Computed values

| Compound | Case | Functional | Remark | Shortest pseudocubic lattice constant [Å] | Middle pseudocubic lattice constant [Å] | Longest pseudocubic lattice constant [Å] | Volume per formula unit [Å³] | Largest displacement from an ideal site [Å] |
|---|---|---|---|---|---|---|---|---|
| perovskite phase of LaGaO3 | sp. gr. Pnma, zero external stress | r2SCAN+rVV10 | not checked against measurements | 3.883 | 3.891 | 3.891 | 58.80 | 0.39 |